{"compound": "Pb₂HIO₆", "space_group": "P1, no. 1", "method": "r²SCAN", "theoretical smallest direct gap [eV]": 3.49, "theoretical band gap in the presence of spin-orbit coupling [eV]": 3.16}
{"compound": "FeSrF₄", "space_group": "I4/mcm, no. 140", "method": "r2SCAN+U", "theoretical smallest direct gap [eV]": 3.50}
{"compound": "Rb2Zn5P4", "space_group": "Cmcm", "method": "HSE", "theoretical smallest direct gap [eV]": 2.08, "theoretical band gap in the presence of spin-orbit coupling [eV]": 1.56}
{"compound": "InAcSe₃", "space_group": "C2/m, no. 12", "method": "r2SCAN+rVV10", "theoretical smallest direct gap [eV]": 1.62, "theoretical band gap in the presence of spin-orbit coupling [eV]": 1.46}